Formula & Space group & Case & Theory & Remark & Result & experimental value \\
\hline
AlScTe3 & P2_1/m & - & PET-OMAD-S+D3(BJ) (machine-learned potential) & - & E_f -0.68 eV per atom & - \\
Pd3Pt & Pmm2 & - & hybrid DFT (HSE06) & doubtful & volume 15.0 Å^3/atom & - \\
GaInAs2 & Pmc2_1 & - & DFT (LDA) & - & volume 24.8 Å^3/atom & - \\
SeO2 & Ima2 & - & DFT (r2SCAN) & doubtful: it relaxed to a cell whose proportions differ from the given one's by over 8% & E_f -0.67 eV per atom & SeO2 (P42/mbc): formation enthalpy = -225.35 kJ/mol (298 K) \\
Cu2PbO2 & I4_1/amd & - & MACE-MPA-0 (machine-learned potential) & - & E_f -0.76 eV per atom & - \\
Ba4P2O & Cmce & +1% biaxial (001) strain at constant perpendicular cell length & DFT (PBEsol) & - & lowest optical phonon frequency at Γ (imaginary shown as negative) -50.92 cm-1 & - \\
CuIn3Sb2Te2 & P-4m2 & -3% uniaxial strain along [100], other dimensions held & BEEF-vdW & - & elastic strain energy 6.480 meV/atom; uniaxial tensile stress (negative in compression) -2.030 GPa & - \\
ZrNbN2 & P4/mmm & - & hybrid DFT (HSE06) & - & electronic density of states near the Fermi level (within about 0.2 eV) 0.367 states/eV per atom; average electron speed at the Fermi level 9.674 10⁵ m/s & - \\
Zn3S2Te & I-4m2 & - & DFT (r2SCAN) & - & electron effective mass 0.17 m_0 & - \\
TaNb2C & P63/mmc & - & MACE-MPA-0 (machine-learned potential) & - & volume 15.2 Å^3/atom & - \\
Zn2Cd2S3Te & R3m & (0001) plane strained biaxially by -2% & hybrid DFT (HSE06) & - & calculated min. direct gap 0.352 eV & - \\
BiAuK2 & Cmcm & - & DFT (PBEsol) & - & largest normal-mode wavenumber at the simulation cell's Brillouin-zone center 154.4 cm-1 & - \\
ilmenite SnZnO3 & - & (0001) plane strained biaxially by -3% & rigid-ion Morse (force field) & - & volume 10.8 Å^3/atom & - \\
Pt2Co3Cu & P2/m & - & PET-OMat-S (machine-learned potential) & without LO-TO splitting & highest phonon wavenumber at q = 0 (without LO–TO splitting) 254 cm-1 & - \\
zircon VLuO4 & - & - & DFT (LDA) & doubtful: it includes the strain energy of another functional's geometry & E_f -3.29 eV per atom & - \\
HfTiNbCu & P4mm & - & hybrid DFT (HSE06) & - & volume 17.3 Å^3/atom & - \\